a C vacancy near the interface of SiO2 on 4H-SiC(11-20) (3.8 Å into the 4H-SiC from interface 2, at a site bonded to 4 Si) was studied in HSE06 (remark: one site in one model; a metastable level; a nearby site is lower; a lower state of another sort isn't counted; includes a wider rearrangement of the stack; this method missed its lab check), where its +1/0 CTL referenced to the 4H-SiC VBM equals 0.93 eV, its (+1/0) level below EC of 4H-SiC equals 2.20 eV, its ε(+1/0) − E_VBM, a-SiO2 equals 3.05 eV and its Ec − E(+1/0), amorphous SiO2 equals 4.42 eV.